Pb3ZnSeTe3 in Amm2 by PBEsol → hole mass (harmonic mean over directions) 0.183 m_e, shear modulus (Hill average) 16.71 GPa, Young's modulus (Hill average) 42.95 GPa, Poisson's ratio (Hill average) 0.285, longitudinal speed of sound in a polycrystal 2.702 km/s
Ag2Au2SnPbO4 in #5 by LAK (remark: doubtful) → hole mass (harmonic mean over directions) 0.534 m_e
CaWSeO3 in P1 by optB88-vdW (remark: doubtful) → hole mass (harmonic mean over directions) 0.982 m_e
Rb3Tl2InO6 in #12 by r2SCAN+D3(BJ)-ATM (remark: doubtful) → hole mass (harmonic mean over directions) 1.648 m_e
LuGeTe3 in P-31m by rVV10+SOC (remark: doubtful: the gap is so narrow that the bands may be inverted) → hole mass (harmonic mean over directions) 0.231 m_e
LiAg3TiS4 in #215 by r2SCAN → hole mass (harmonic mean over directions) 0.695 m_e, highest zone-centre vibration of the computed cell 363.4 cm⁻¹
ScPbO2Cl in I4mm by PBEsol → hole mass (harmonic mean over directions) 1.325 m_e
MgCd3S2Te2 in #156 by TASK → hole mass (harmonic mean over directions) 0.423 m_e
Ca2MgTe3 in P-3m1 by GLLB-SC → hole mass (harmonic mean over directions) 0.425 m_e
Sr2CaSe3 in P-3m1 by r2SCAN → hole mass (harmonic mean over directions) 0.453 m_e, shear modulus (Hill average) 31.47 GPa, Young's modulus (Hill average) 77.19 GPa, elastic constant C11 86.19 GPa, elastic constant C12 24.11 GPa
CsAuO2 in #12 by HLE17 → hole mass (harmonic mean over directions) 1.710 m_e
NaAgPbSnCl6 in #146 by HSE06 → hole mass (harmonic mean over directions) 1.220 m_e, energy of mixing from Na2PbSnCl6 and Ag2PbSnCl6 in the R3 structure 3.363 meV/atom